Simulation summary

- SrGeBi [Cmcm]: r2SCAN+rVV10 real part of the dielectric function at 633 nm -3.4, absorptive part ε$_{2}$ of the complex permittivity for 633 nm light 12
- monoclinic InY$_{6}$Si$_{2}$Te$_{3}$ [C2/m]: r2SCAN+rVV10 real part of the dielectric function at 633 nm 4.3, absorptive part ε$_{2}$ of the complex permittivity for 633 nm light 9.5
- monoclinic Zn$_{5}$Au$_{5}$Pd$_{2}$ [C2/m]: r²SCAN real part of the dielectric function at 633 nm -12, absorptive part ε$_{2}$ of the complex permittivity for 633 nm light 7.6
- La2Zn3Al5 [P-4m2]: r²SCAN real part of the dielectric function at 633 nm -5.8, absorptive part ε$_{2}$ of the complex permittivity for 633 nm light 28
- rhombohedral IrFe$_{6}$Ge [R$\bar{3}$m]: r²SCAN real part of the dielectric function at 633 nm -5.1, absorptive part ε$_{2}$ of the complex permittivity for 633 nm light 22
- Zr5Ni2Pt [I4/mcm]: r²SCAN real part of the dielectric function at 633 nm -4.4, absorptive part ε$_{2}$ of the complex permittivity for 633 nm light 21
- Heusler InPd$_{2}$Dy: r²SCAN real part of the dielectric function at 633 nm -6.7, absorptive part ε$_{2}$ of the complex permittivity for 633 nm light 4.5
- tetragonal Al$_{4}$Mg$_{8}$La [I4/mmm]: r²SCAN real part of the dielectric function at 633 nm -23, absorptive part ε$_{2}$ of the complex permittivity for 633 nm light 28
- orthorhombic Zn$_{7}$Cu$_{2}$Pt$_{2}$ [Imm2]: r²SCAN real part of the dielectric function at 633 nm -10, absorptive part ε$_{2}$ of the complex permittivity for 633 nm light 14
- SrCu2Zn [R3m]: r²SCAN real part of the dielectric function at 633 nm -10, absorptive part ε$_{2}$ of the complex permittivity for 633 nm light 5.5
- cubic Ga$_{2}$PdRu [Fm$\bar{3}$m]: r²SCAN real part of the dielectric function at 633 nm 3.4, absorptive part ε$_{2}$ of the complex permittivity for 633 nm light 14
- tetragonal ZnRhLaGe$_{2}$ [I$\bar{4}$m2]: r²SCAN real part of the dielectric function at 633 nm 2.6, absorptive part ε$_{2}$ of the complex permittivity for 633 nm light 18
- tetragonal AgZr$_{2}$Sc$_{2}$ [I4/mmm]: r²SCAN real part of the dielectric function at 633 nm -6.8, absorptive part ε$_{2}$ of the complex permittivity for 633 nm light 15
- monoclinic BiSnAs [C2/m]: r2SCAN+rVV10 real part of the dielectric function at 633 nm 7.3, absorptive part ε$_{2}$ of the complex permittivity for 633 nm light 23
- Hf2TaNbC4 [P2/m]: r²SCAN real part of the dielectric function at 633 nm 1.4, absorptive part ε$_{2}$ of the complex permittivity for 633 nm light 5.7
- monoclinic Pt$_{3}$Rh$_{4}$W$_{2}$ [C2/m]: r²SCAN real part of the dielectric function at 633 nm -10, absorptive part ε$_{2}$ of the complex permittivity for 633 nm light 39